Computed values

Compound & Case & Method & Remark & Hafnium 4f7/2 core-electron binding energy shift (ΔCEBE) from the same level in the substrate [eV] \\
\hline
hydroxylated m-HfO₂(1̄11) with terminal and bridging OH coverages of 2.3 and 2.3 nm⁻² & surface Hf atom (bonded to 6 O, and to O of the adsorbate; 1.8 Å below the adsorbate-free surface's top heavy atom) beside intact adsorbed COS, coverage 0.76 per nm² & PBEsol ΔSCF on r2SCAN+rVV10 geometries & its lab check passed, but had no case like this; at best metastable, as a reacted form is lower; less sure for a transition metal in a compound & 0.25 \\